First-principles data

Crystal	System	Theory	Remark	Result
Σ29 (423)[11-2] symmetric tilt grain boundary in CsCl-type NiAl	-	PBEsol	not checked against measurements	separation work 3.23 J m-2
Σ33 (441) symmetric [1-10] tilt grain boundary in fcc aluminum	-	r2SCAN	not checked against measurements	separation work 1.62 J m-2
fcc Cu(111)/N (12 atoms/nm²)/fcc Cu(111) interface	bottom layer first, close-packed rows kept parallel, leads in twinned orientation	RPBE	the same calculation in r2SCAN missed its lab check; an idealized interface; the parted faces rebuild; a lower structure may exist	work of separation for the easiest cleavage plane 1.11 J m-2
Hf (hcp) bicrystal with a (10-11) symmetric tilt boundary, rotation axis [1-210]	-	RPBE	not checked against measurements	separation work 3.15 J m-2
Σ3 asymmetric tilt grain boundary joining (22-1) and (001) planes about a [1-10] tilt axis in CsCl-type RuAl	-	PBEsol	not checked against measurements	separation work 3.83 J m-2
Σ3 (111) twin boundary in B20 CoSi	-	r2SCAN	not checked against measurements; r2SCAN probably overstates its magnetism	separation work 3.26 J m-2
the hcp Ru(10-10) / 6.9 N atoms per nm² / hcp Ru(10-10) junction	listed from the bottom up, close-packed rows parallel	r2SCAN	this method missed its lab check; an idealized interface; it has moments that may be an artifact	work of separation for the easiest cleavage plane 3.80 J m-2
Σ3 asymmetric tilt GB in fcc Ir, (11-1) plane of one grain facing (-1-15) of the other, tilt axis [1-10]	-	r2SCAN	not checked against measurements	separation work 4.19 J m-2
Σ67 (337)[1-10] symmetric tilt grain boundary in rock-salt TiN	-	r2SCAN	not checked against measurements	separation work 2.86 J m-2
Σ79 (10 7 3)[-111] symmetric tilt grain boundary in bcc W	-	r2SCAN	not checked against measurements	separation work 4.84 J m-2
Σ15 (5-12)[11-2] symmetric tilt grain boundary in bcc Mo	-	PBEsol	not checked against measurements	separation work 4.82 J m-2
Σ11 (332)[1-10] symmetric tilt grain boundary in rock-salt MgO	-	HSE06	not checked against measurements	separation work 3.62 J m-2
Σ13 (510)[001] symmetric tilt grain boundary in diamond-cubic Si	-	PBEsol	not checked against measurements; a lower structure may exist	separation work 2.68 J m-2
twin boundary on (31-41) in WC-type TaN	-	PBEsol	not checked against measurements	separation work 3.54 J m-2
the (10-14) twin boundary in WC-type WC	-	RPBE	not checked against measurements; the work of separation may be too high; may not be converged	separation work 5.26 J m-2
Σ75 (7-51)[11-2] symmetric tilt grain boundary in fluorite NiSi2	-	r2SCAN	not checked against measurements; a lower structure may exist; the cut leaves faces that lie above the crystal's plain ones; may depend on the cell's size	separation work 1.79 J m-2
the Σ3 (441)/(225)[1-10] asymmetric tilt grain boundary in CsCl-type RhAl	-	RPBE	not checked against measurements	separation work 2.46 J m-2
(-301) twin boundary in m-HfO2	-	PBEsol	not checked against measurements; a lower structure may exist	separation work 2.48 J m-2
Σ31 (651)[-111] symmetric tilt grain boundary in fcc Rh	-	RPBE	not checked against measurements	separation work 3.10 J m-2
Re (hcp) bicrystal with a (20-25) symmetric tilt boundary, rotation axis [1-210]	-	r2SCAN	not checked against measurements; a lower structure may exist; the work of separation may be too high; may not be converged	separation work 5.86 J m-2
C-decorated interface (8.2 C/nm²) between two Si-terminated fluorite CoSi2(111) crystals	written bottom/top, close-packed rows ∥, the two leads aligned with each other	r2SCAN	this method missed its lab check; an idealized interface	work of separation for the easiest cleavage plane 2.79 J m-2